Computed values

aluminum interstitial in amorphous Ta₂O₅, defect charge +3, EF at mid-gap, mean over cells (lowest-energy site in each); r2SCAN (remark: not checked against measurements; a learned potential made the glass); heat of solution relative to bulk Al: -5.49 eV; solution energy relative to an isolated Al atom: -9.08 eV